First-principles data

r2SCAN+D3(BJ) gives GeBiSe [C2/m] a density of 6.734 g/cm³, a mean distance to the nearest neighbour of 2.521 Å, a lattice constant a of 11.68 Å, a lattice constant b of 4.286 Å, a lattice constant c of 7.106 Å and a β of the conventional cell of 90.12 °.
DFT (r2SCAN) predicts that ZrVMo$_{2}$N$_{4}$ [P$\bar{1}$] has a density of 7.912 g/cm³, a mean distance to the nearest neighbour of 2.124 Å, a lattice constant a of 5.764 Å, a lattice constant b of 5.776 Å and a lattice constant c of 6.306 Å.
DFT (r2SCAN) gives W$_{3}$MoN$_{4}$ [Pmm2] a density of 14.26 g/cm³ and a mean distance to the nearest neighbour of 2.168 Å.
DFT (r2SCAN) predicts that Ag2Te [Cmcm] has a density of 7.113 g/cm³, a mean distance to the nearest neighbour of 2.711 Å, a lattice constant a of 4.706 Å, a lattice constant b of 8.574 Å, a lattice constant c of 7.947 Å and a mean distance from the Te site to its 5 nearest neighbours of 2.743 Å. In experiments on Ag2Te (hessite, P21/c), the density is 8.405 g/cm³ (X-ray density).
DFT (r2SCAN) predicts that PdFe$_{4}$ [C2/m] has a density of 8.705 g/cm³, a mean distance to the nearest neighbour of 2.509 Å, a lattice constant a of 9.229 Å, a lattice constant b of 2.953 Å, a lattice constant c of 6.527 Å and a β of the conventional cell of 135.0 °.
rVV10 gives ScOI [Pmmn] a density of 4.453 g/cm³, a mean distance to the nearest neighbour of 2.368 Å, a lattice constant a of 3.737 Å, a lattice constant b of 3.998 Å, a lattice constant c of 9.378 Å and a mean distance from the Sc site to its 4 nearest neighbours of 2.143 Å.
rVV10 predicts that C$_{16}$H$_{8}$F$_{2}$N$_{2}$Se$_{2}$ [P2$_{1}$/c] has a density of 2.039 g/cm³, a mean distance to the nearest neighbour of 1.254 Å, a lattice constant a of 9.024 Å, a lattice constant b of 5.661 Å, a lattice constant c of 13.98 Å and a β of the conventional cell of 104.7 °.
hybrid DFT (HSE06) predicts that Fr2TiH6 [P-3m1] has a density of 4.533 g/cm³, a mean distance to the nearest neighbour of 2.137 Å, a lattice constant a of 6.367 Å, a lattice constant c of 5.216 Å and a mean distance from the Ti site to its 6 nearest neighbours of 1.820 Å.
DFT (r2SCAN) predicts that HfTiRhAg$_{3}$ [P4mm] has a density of 10.59 g/cm³, a mean distance to the nearest neighbour of 2.763 Å, a lattice constant a of 3.408 Å and a mean distance from the Ag site to its first shell of neighbours of 2.923 Å.
HSE06+D3 predicts that Ar (argon) [Fm$\bar{3}$m] (P = 2 GPa) has a density of 2.148 g/cm³, a mean distance to the nearest neighbour of 3.522 Å and a shortest distance from Ar to another atom of 3.522 Å. In experiments on Ar (solid, Fm-3m) at ambient pressure, the density is 1656 kg/m³ (solid just below freezing point).
DFT (r2SCAN) predicts that WSO$_{6}$ [Cmmm] has a density of 5.442 g/cm³, a mean distance to the nearest neighbour of 1.687 Å, a lattice constant a of 6.944 Å, a lattice constant b of 11.72 Å, a lattice constant c of 7.018 Å and a mean distance from the S site to its 6 nearest neighbours of 1.666 Å.
hybrid DFT (HSE06) gives cubic pyrochlore calcium pyrotantalate (ε$_{biax}$ = +2% in the (001) plane) a density of 6.304 g/cm³, a mean distance to the nearest neighbour of 2.063 Å, a shortest distance from Ta to its first shell of neighbours of 1.977 Å, a longest distance from Ta to its first shell of neighbours of 1.998 Å and a strain normal to the (001) plane of -1.383 %.
DFT (r2SCAN) gives CdTiSO$_{6}$ [P$\bar{3}$1c] a density of 4.924 g/cm³, a mean distance to the nearest neighbour of 1.774 Å, a lattice constant a of 4.883 Å, a lattice constant c of 9.416 Å and a mean distance from the S site to its 6 nearest neighbours of 1.671 Å.
DFT (r2SCAN) predicts that Cr (chromium) [Im$\bar{3}$m] (ε$_{biax}$ = -1% in the (001) plane) has a density of 7.809 g/cm³, a mean distance to the nearest neighbour of 2.431 Å, a shortest distance from Cr to its first shell of neighbours of 2.431 Å, a longest distance from Cr to its first shell of neighbours of 2.431 Å and a strain normal to the (001) plane of 0.602 %. Experiment gives unstrained Cr (Im-3m) a density of 7.14 g/cm³ (288 to 293 K).
DFT (r2SCAN) predicts that Au2CdPbS4 [Pmn21] has a density of 6.957 g/cm³, a mean distance to the nearest neighbour of 2.422 Å, a lattice constant a of 7.330 Å, a lattice constant b of 7.290 Å, a lattice constant c of 7.520 Å and a mean distance from the Pb site to its 4 nearest neighbours of 2.835 Å.
DFT (r2SCAN) predicts that Y$_{3}$Cr$_{5}$O$_{12}$ [Ia$\bar{3}$d] has a density of 5.031 g/cm³, a mean distance to the nearest neighbour of 1.945 Å, a lattice constant a of 12.38 Å and a mean distance from the Cr site to its first shell of neighbours of 1.937 Å.